1. amorphous InGaZnO4 of low density (5.24 g/cm³), O atom (bonded to 1 Ga and 2 Zn at 1.84 to 1.90 Å), defect-free, quenched sample 5: LAK on r2SCAN geometries (remark: such values missed their lab check; a learned potential made the glass) quadrupole coupling C_Q of ¹⁷O 4.39 MHz